1. YIr2Al9 (I41/amd): r²SCAN stiffness coefficient c11 208 GPa, stiffness coefficient c12 79.4 GPa, stiffness coefficient c13 89.8 GPa, stiffness coefficient c33 209 GPa, stiffness coefficient c44 45.2 GPa, stiffness coefficient c66 56.2 GPa
2. CoTi2V (Fm-3m): r²SCAN μ0M 0.37 T, spin polarization ratio at the Fermi level -76 %
3. C12H21NO2 (Cc): r2SCAN+rVV10 formation energy relative to the convex hull 119 meV atom⁻¹, energy of cohesion 4.45 eV atom⁻¹, mass density 1.28 g/cc
4. B4Ti3 (Immm): r²SCAN average interband ε₂ between 800 and 2500 nm 25
5. Ag4Ga7Zn (P-3m1): r²SCAN formation energy per atom 0.0 eV atom⁻¹
6. Ca3Mg3Zn8 (Immm): r²SCAN average volume of calcium atoms by Bader partitioning 14.7 Å3, average volume of magnesium atoms by Bader partitioning 11.4 Å3, average volume of zinc atoms by Bader partitioning 25.3 Å3
7. AlS3Y (R-3): r²SCAN S-site Vzz -5.58 ×10²¹ V/m², EFG asymmetry parameter η at the S site 0.61, magnitude of the S quadrupole coupling constant 9.36 MHz, highest S NQR frequency 4.96 MHz
8. As2Li4O7 (P-1): r2SCAN shifted to the HSE06 gap n(589 nm) nearly ⊥ ab 1.64, refractive index at 589 nm in a direction 7° from the b axis 1.64, n(589 nm) nearly ⊥ bc 1.65
9. FeVZr (Amm2): r²SCAN V/N 16 Å3/atom
10. Ag4TiS5 (I4): r²SCAN Ag-site Vzz 3.94 ×10²¹ V/m², EFG asymmetry parameter η at the Ag site 0.55, Ti-site Vzz 0.39 ×10²¹ V/m², EFG asymmetry parameter η at the Ti site 0.00, magnitude of the Ti quadrupole coupling constant 2.35 MHz, highest Ti NQR frequency 0.504 MHz
11. C12H18Cl3NO2Si2Ti (P-1): r2SCAN+rVV10 average volume of chlorine atoms by Bader partitioning 33.5 Å3
12. AgCuF4 (I4/mcm): r2SCAN+U wavelength at the reflectance minimum 660 nm, dip reflectance 2 %
13. BW3 (Cmcm): r²SCAN stiffness coefficient c11 502 GPa, stiffness coefficient c12 247 GPa, stiffness coefficient c13 227 GPa, stiffness coefficient c22 465 GPa, stiffness coefficient c23 306 GPa, stiffness coefficient c33 471 GPa
14. AgCd2AlO4 (I-42m): r²SCAN G 21.0 GPa, E-modulus 59.2 GPa, Poisson's ratio (μ) 0.41, mass density 6.14 g/cc, incompressibility K 108 GPa, universal elastic anisotropy index 1.5
15. AuCa5Zn2 (I4/mcm): r²SCAN real part of the dielectric constant at a wavelength of 633 nm -10, dielectric loss factor ε″ at 633 nm wavelength 9.6
16. CaGe2MnO7 (C2): r2SCAN+U hole effective mass along b 2.9 m0, mh at 4° to the (001) plane normal 6.1 m0, hole eff. mass (4° from a) 15 m0
17. CaMn3O6 (P21/c): r2SCAN+U B0 134 GPa
18. AuNpO8Sc2 (C2/m): r²SCAN hole effective mass along b 1.2 m0, hole effective mass along the c axis 3.5 m0, effective hole mass mh along the reciprocal axis a* 5.6 m0
19. Al2CuZn (R-3m): r²SCAN DOS(EF) 0.26 per eV per atom
20. KLiYF5 (P21/c): HSE06 theoretical energy band gap 9.4 eV
21. Ca2La2NSb2 (I4/mmm): r2SCAN+rVV10 G 38.4 GPa, E-modulus 96.0 GPa, Poisson's ratio (μ) 0.25, mass density 5.43 g/cc, incompressibility K 64.3 GPa, universal elastic anisotropy index 0.67
22. Ba3O9PaTi2 (P-3m1): r²SCAN Ti-site Vzz -0.13 ×10²¹ V/m², EFG asymmetry parameter η at the Ti site 0.00, magnitude of the Ti quadrupole coupling constant 0.749 MHz, highest Ti NQR frequency 0.160 MHz
23. As2Cs3Na2Rb (P3m1): r2SCAN+rVV10 formation energy per atom -0.5 eV atom⁻¹
24. Cu3Te2 (P21/m): r²SCAN unscreened Drude ħω_p 3.45 eV, lowest bare plasma energy over all polarisations 2.20 eV, lowest plasmon energy 15.60 eV, solar absorptance of an opaque sample 56 %, VLT (10 nm film) 46 %, width of the hyperbolic region 0.04 eV